Computed values

r2SCAN+SOC run on orthorhombic C4Ta3Zr (Pmmm, no. 47), Ti at the Zr position, substitution level 1/4 finished: substitution energy = -0.13 eV
DFT (PBEsol) run on orthorhombic Na3O4Pu (Fmmm, no. 69), W at the Pu position, substitution level 1/4 (remark: doubtful) finished: substitution energy = 2.54 eV
PET-OMat-S (machine-learned potential) run on cubic metallic silver (Fm-3m, no. 225), In on a lattice site, substitution level 1/27 finished: substitution energy = -0.41 eV
MACE-MPA-0 (machine-learned potential) run on rhombohedral As2Au3K3 (R-3m, no. 166), Mg at the Au position, substitution level 1/12 finished: substitution energy = -0.29 eV
DFT (r2SCAN) run on tetragonal Ba3O4Pt (I4/mmm, no. 139), Fe at the Pt position, substitution level 1/4 finished: substitution energy = -0.05 eV
DFT (PBEsol) run on tetragonal dihafnium silicide (I4/mcm, no. 140), Pb at the Hf position, substitution level 1/16 finished: substitution energy = 2.32 eV
MACE-MPA-0 (machine-learned potential) run on tetragonal CoFeGe2Sc (I-4m2, no. 119), Ni at the Fe position, substitution level 1/5 finished: substitution energy = -0.51 eV
DFT (r2SCAN) run on tetragonal GeHfTa (I4/mmm, no. 139), Pb at the Ge position, substitution level 1/10 finished: substitution energy = 2.16 eV
HSE06+D3(BJ) run on rhombohedral BiPt2Se3 (R-3m, no. 166), Sn at the Bi position, substitution level 1/4 finished: substitution energy = -0.23 eV
DFT (PBEsol) run on CuAl2-type AgIn2, Au at the In position, substitution level 1/16 finished: substitution energy = 0.16 eV
DFT (r2SCAN) run on 4H-carborundum, Cl at the C position (site 1 of 2), substitution level 1/16 finished: substitution energy = 5.15 eV
DFT (r2SCAN) run on rhombohedral Mg2MnS8Sc3 (R-3m, no. 166), Bi at the Mg position, substitution level 1/4 finished: substitution energy = 2.82 eV